Simulation summary

According to HISS, AgGaOS(001) in P21/c, #14 (8.7-Å-thick slab) has a valence band maximum below the vacuum level of 7.26 eV.
At the DFT-LDA level, a two-dimensional structure of GaBNP in C2/m, #12 (thickness of 2 layers) shows a valence band maximum below the vacuum level of 5.80 eV.
According to DFT (PBEsol), B4P3As(11-20) in P3m1, #156 (4.8-Å-thick slab) has a valence band maximum below the vacuum level of 5.74 eV.
At the BEEF-vdW level, a two-dimensional structure of Pt3NiO8 shows a valence band maximum below the vacuum level of 7.53 eV.
According to vdW-DF-cx, a sheet of Li2TeCl6 in P-31m (3 layers) has a valence band maximum below the vacuum level of 7.23 eV.
At the DFT-LDA level, ordered Mg0.5Cd0.5Se(010) in Cm, #8 (4.3-Å-thick slab) shows a valence band maximum below the vacuum level of 6.33 eV.
According to hybrid DFT (HSE06), ordered Cd0.2Zn0.8Se0.4Te0.6(11-20) in R3m, #160 (4.2-Å-thick slab) has a valence band maximum below the vacuum level of 6.12 eV.
According to hybrid DFT (HSE06), cadmium diarsenide(001) in P21/c, #14 (8.2-Å-thick slab) has a valence band maximum below the vacuum level of 4.87 eV.
According to HSE03, Ag3PTe4(100) in Pmn21, #31 (17.3-Å-thick slab) has a valence band maximum below the vacuum level of 4.82 eV.
At the DFT (PBEsol) level, a sheet of Pt2PdSe6 in P-31m (2 layers) shows a valence band maximum below the vacuum level of 4.99 eV.
At the DFT (r2SCAN) level, the (010) surface of Bi2Te2Se in P21/m (6.5 Å film) (remark: doubtful: the cell's symmetry or starting geometry may have kept it from a lower structure) shows a valence band maximum below the vacuum level of 5.12 eV.
At the HSEsol level, Cs2AuCdO(010) in P21/m, #11 (9.7-Å-thick slab) (remark: doubtful: this k-mesh is coarse for a metal) shows a valence band maximum below the vacuum level of 2.60 eV.
At the r2SCAN+D3(BJ) level, a sheet of CaMgP2Se6 in R3 (3 layers) shows a valence band maximum below the vacuum level of 6.49 eV.
At the hybrid DFT (HSE06) level, ordered In0.8Al0.2P0.4As0.6(010) in Cm, #8 (4.2-Å-thick slab) shows a valence band maximum below the vacuum level of 5.78 eV.
According to hybrid DFT (HSE06), Pb3Sn3S2Se4(10-10) in P-3m1, #164 (10.9-Å-thick slab) has a valence band maximum below the vacuum level of 4.82 eV.
According to DFT-LDA, GaAl2N2P(11-20) in P3m1, #156 (10.0-Å-thick slab) has a valence band maximum below the vacuum level of 4.68 eV.